Simulation summary

| Compound | Space group | Theory | Remark | Result |
|---|---|---|---|---|
| PtZn2Ga8 | C2/m, monoclinic | DFT-r2SCAN | - | volume per atom 18.0 Å³ per atom |
| Tl4CaMn3F12 | Im-3m, cubic | DFT-HSE06 | - | calculated Eg^SOC 3.84 eV |
| CaHf3Zr2N6 | C2/m | DFT-r2SCAN | - | intraband plasma frequency 3.97 eV; rms Fermi velocity ⟨v_F²⟩^(1/2) 6.24 ×10⁵ m/s; interconnect figure of merit ρλ 20.6 ×10⁻¹⁶ Ω m²; lowest free-carrier plasma energy 3.20 eV; largest intraband plasma frequency 4.72 eV; resistivity–mean free path product along the best axis 15.3 ×10⁻¹⁶ Ω m² |
| ordered Ca3In0.5Ga0.5 | I4/mmm, tetragonal | DFT-r2SCAN | metallic, and in good metals electrons carry most of the heat | K/μ 1.50; longitudinal elastic wave velocity (vl) 4.27 km/s; sound velocity vT (shear mode) 2.53 km/s; average sound velocity 2.81 km/s; Debye temp. 256 K; κ_min 0.49 W/(m·K) |
| Mg2Ag5Au5 | C2/m, monoclinic | DFT-r2SCAN | - | σ_abs/V for a small spherical nanoparticle in water at λ = 400–700 nm 33 μm²/μm³; σ_abs/V for a small spherical nanoparticle in water at λ = 700–1350 nm 1.4 μm²/μm³ |
| La2MgH8 | Immm | DFT-r2SCAN | - | Mg–H nearest-neighbor distance 1.98 Å; dNN(H–H) 2.27 Å; La–H nearest-neighbor distance 2.36 Å |
| Ti3PdC | Cmcm, orthorhombic | DFT-r2SCAN | metallic, and in good metals electrons carry most of the heat | K/μ 2.44; longitudinal elastic wave velocity (vl) 6.50 km/s; sound velocity vT (shear mode) 3.34 km/s; average sound velocity 3.75 km/s; Debye temp. 461 K; κ_min 1.3 W/(m·K) |
| Zr2Sb | P-62m, hexagonal | DFT-r2SCAN | - | calculated Eg^SOC 0.00 eV |
| KPt2Se3 | R-3m, rhombohedral | r2SCAN+rVV10 shifted to the HSE06 gap | - | calculated E_onset − Eg 0.05 eV; photon energy at which the direct absorption coefficient reaches 10 μm⁻¹ 2.04 eV; α_dir(589 nm) 13 per μm; limiting efficiency of a 0.5-micrometre-thick solar cell based on the direct absorption spectrum 28.6 % |
| Ca3In2Ga2 | C2/m, monoclinic | DFT-r2SCAN | - | real permittivity ε′ at 633 nm -2.7; imaginary part of the relative permittivity at 633 nm 21 |
| Cs3La2PaSe6 | C2/m, monoclinic | r2SCAN+rVV10 | - | Pa–Se nearest-neighbor distance 2.93 Å; La–Se nearest-neighbor distance 3.04 Å; Cs–Se nearest-neighbor distance 3.57 Å |
| Nb4Mn2In5 | P2/m | DFT-r2SCAN | - | niobium 4d occupation number per atom 4.4; occupied Nb 4d band center relative to the Fermi level -2.32 eV; manganese 3d occupation number per atom 5.8; occupied Mn 3d band center relative to the Fermi level -2.19 eV; indium 5s occupation number per atom 1.0; occupied In 5s band center relative to the Fermi level -6.33 eV |
| Pd5PtAu6 | Immm, orthorhombic | DFT-r2SCAN | - | mean atoms-in-molecules (AIM) charge on Pd 0.08 e; mean atoms-in-molecules (AIM) charge on Pt -0.12 e; mean atoms-in-molecules (AIM) charge on Au -0.05 e |
| Pd7Al | Fm-3m, cubic | DFT-r2SCAN | - | stiffness coefficient c11 223 GPa; stiffness coefficient c12 168 GPa; stiffness coefficient c44 75.0 GPa |
| Na2CaTiO4 | I-42m | DFT-r2SCAN | - | magnitude of the Ca quadrupole coupling constant 4.85 MHz; highest NQR transition frequency for Ca 1.04 MHz; Ti-site Vzz 0.70 ×10²¹ V/m²; EFG asymmetry parameter η at the Ti site 0.00; magnitude of the Ti quadrupole coupling constant 4.21 MHz; highest NQR transition frequency for Ti 0.901 MHz |
| SnBi3 | Pmmn | r2SCAN+rVV10 | - | Sn–Bi nearest-neighbor distance 3.00 Å; dNN(Bi–Bi) 3.06 Å |
| RbNaSO4 | P2_1/m, monoclinic | r2SCAN+SOC | - | spin-splitting energy ΔE (VB) 0.00 meV; k-linear spin-splitting coefficient of the valence band 0.00 eV Å; spin splitting ΔCB 0.00 meV; spin-splitting parameter α of the conduction band 0.00 eV Å |
| ReCO4N3H6 | P-1 | r2SCAN+rVV10 | - | energy separation ΔE to the next valence band 0.00 eV |
| V2Ru3Ir3 | P-6m2, hexagonal | DFT-r2SCAN | - | N(EF) 1.02 per eV per atom |
| LaCo4Ga | P-6m2, hexagonal | DFT-r2SCAN | - | on-site magnetic moment m_La -0.25 μB; on-site magnetic moment m_Ga -0.04 μB |
| NbCoNiIn | F-43m | DFT-r2SCAN | metallic, and in good metals electrons carry most of the heat | K/μ 2.30; longitudinal elastic wave velocity (vl) 5.41 km/s; sound velocity vT (shear mode) 2.84 km/s; average sound velocity 3.17 km/s; Debye temp. 386 K; κ_min 1.0 W/(m·K) |
| Sc8CoAl3 | P6_3mc, hexagonal | DFT-r2SCAN | - | scandium 3d occupation number per atom 1.9; occupied Sc 3d band center relative to the Fermi level -1.28 eV; cobalt 3d occupation number per atom 7.9; occupied Co 3d band center relative to the Fermi level -1.72 eV; aluminum 3p occupation number per atom 2.8; occupied Al 3p band center relative to the Fermi level -1.79 eV |
| MgInCrO4 | P4_122, tetragonal | r2SCAN+U | - | density-of-states mass of conduction electrons 0.39 m₀; conduction-band effective DOS at room temperature 6.2e+18 per cm³; energy difference from the first conduction band to the next with the same spin 0.82 eV; hole eff. mass 19 m₀; DOS effective mass m*_DOS (holes) 14 m₀; VB effective density of states at room temperature 1.4e+21 per cm³ |
| Ca3RhCu | Pmmn, orthorhombic | DFT-r2SCAN | - | resistivity–mean free path product along the worst axis 31.3 ×10⁻¹⁶ Ω m² |
| Ti2Rh | I4/mmm, tetragonal | DFT-r2SCAN | - | N_3d(EF) of Ti in states/(eV·Ti atom) 0.41; N_4d(EF) of Rh in states/(eV·Rh atom) 0.16 |
| Li2AcPuO6 | R-3, rhombohedral | DFT-r2SCAN | - | density-of-states mass of conduction electrons 8.1 m₀; conduction-band effective DOS at room temperature 5.8e+20 per cm³; energy difference from the first conduction band to the next with the same spin 0.01 eV; hole eff. mass 8.3 m₀; DOS effective mass m*_DOS (holes) 18 m₀; VB effective density of states at room temperature 2e+21 per cm³ |
| Ni6AlAs | P4/mmm, tetragonal | DFT-r2SCAN | - | interband imaginary permittivity ε″ at 0.5 eV 38; interband imaginary permittivity ε″ at 0.75 eV 45; interband imaginary permittivity ε″ at 1 eV 59; interband imaginary permittivity ε″ at 1.25 eV 64; interband imaginary permittivity ε″ at 1.5 eV 58; interband imaginary permittivity ε″ at 2 eV 27 |
| BaSc2P2 | I4/mmm, tetragonal | r2SCAN+rVV10 | - | mean imaginary part of the interband dielectric function from 800 to 2500 nm 13 |
| RbFe2Te3 | Cmcm | r2SCAN+rVV10 | - | stiffness coefficient c11 28.4 GPa; stiffness coefficient c12 14.8 GPa; stiffness coefficient c13 15.7 GPa; stiffness coefficient c22 27.5 GPa; stiffness coefficient c23 9.6 GPa; stiffness coefficient c33 44.4 GPa |
| Ta2VW | Fm-3m, cubic | DFT-r2SCAN | - | tantalum 5d occupation number per atom 4.0; occupied Ta 5d band center relative to the Fermi level -2.17 eV; vanadium 3d occupation number per atom 3.8; occupied V 3d band center relative to the Fermi level -1.61 eV; tungsten 5d occupation number per atom 5.1; occupied W 5d band center relative to the Fermi level -2.09 eV |
| CsMgPuS3 | Cmcm, orthorhombic | r2SCAN+rVV10 shifted to the HSE06 gap | - | refractive index at 589 nm for light polarized along a 2.13; b-axis refractive index at 589 nm 1.97; refractive index nc at 589 nm 2.07 |
| LaScNpO6 | P-31c, trigonal | DFT-HSE06 | - | calculated minimum direct energy gap 3.94 eV |